Simulation summary

ordered Hf0.5Zr0.5Se0.5S1.5, ultrathin sheet; PBE; average distance from each atom to its closest neighbor 2.580 Å; distance between the outermost atomic planes 3.279 Å; unit-cell parameter a 7.388 Å; lattice constant b 12.79 Å; mean nearest-neighbour (NN) distance of selenium for a coordination number of 3 2.690 Å; mean nearest-neighbour (NN) distance of sulfur for a coordination number of 3 2.566 Å
Cu2BaAs2 in No. 139, (100) face, 4.2 Å thick film; PBEsol; average distance from each atom to its closest neighbor 2.530 Å; film thickness (nucleus to nucleus) 2.101 Å; minimum nearest-neighbour distance 2.383 Å
tetra-auricupride (CuAu), (110) face, 12.0 Å thick film; PBEsol; average distance from each atom to its closest neighbor 2.655 Å; film thickness (nucleus to nucleus) 10.01 Å; minimum nearest-neighbour distance 2.633 Å
GaAgNBr in No. 160, (11-20) face, 6.7 Å thick film; PBEsol; average distance from each atom to its closest neighbor 2.115 Å; film thickness (nucleus to nucleus) 6.831 Å; minimum nearest-neighbour distance 1.834 Å
rock-salt HfN in Fm-3m, (001) surface, 11.3 Å film; PBE; average distance from each atom to its closest neighbor 2.237 Å; film thickness (nucleus to nucleus) 9.287 Å; minimum nearest-neighbour distance 2.180 Å
Al3B2P5 in No. 44, (100) face, 3.6 Å thick film; PBE; average distance from each atom to its closest neighbor 2.060 Å; film thickness (nucleus to nucleus) 2.931 Å; minimum nearest-neighbour distance 1.874 Å
ordered Ge0.5Sn0.5C in No. 160, (11-20) face, 5.1 Å thick film; PBE; average distance from each atom to its closest neighbor 1.746 Å; film thickness (nucleus to nucleus) 4.356 Å; minimum nearest-neighbour distance 1.318 Å
Ga6MnLa2, slab cut parallel to the (111) plane, ca. 10 Å thick, in the ordered crystal's own setting, outermost Ga sites occupied by Cd; PBEsol; average distance from each atom to its closest neighbor 2.704 Å; distance between the outermost atomic planes 9.032 Å; nearest-neighbor distance between a substituted site and the rest of the film 2.747 Å